With r²SCAN, we obtain for GaPtSi [F-43m, No. 216] an electron occupation of the 5d subshell per platinum atom of 8.9, a normalized first moment of the occupied Pt 5d projected density of states about E_F of -4.50 eV, an electron occupation of the 4s subshell per gallium atom of 1.1, a normalized first moment of the occupied Ga 4s projected density of states about E_F of -7.03 eV, an electron occupation of the 4p subshell per gallium atom of 2.1 and a normalized first moment of the occupied Ga 4p projected density of states about E_F of -4.47 eV.
With r²SCAN, we obtain for the 119Sn Mössbauer resonance in Sn3Co2La3 [C2/m, No. 12] a site-averaged isomer shift δ_IS (CaSnO3 or SnO2 reference) of 1.93 mm/s.